Calculated properties

Calculations on the H_i-v_Ga associate in GaN (charge +1, spin 3/2, about Cs symmetry, nucleus: Ga with 4 N at 1.93 to 1.95 Å, 1.94 Å from the atom with the most spin) with HSE (remark: a state with opposed spins is lower; the ground state is unsure; the isotropic part lacks core polarization) yield a smallest-magnitude principal value of the ⁶⁹Ga hyperfine tensor of -32.6 MHz, an intermediate-magnitude principal value of the ⁶⁹Ga hyperfine tensor of -33.0 MHz and a ⁶⁹Ga principal hyperfine coupling constant (largest in magnitude) of -33.5 MHz.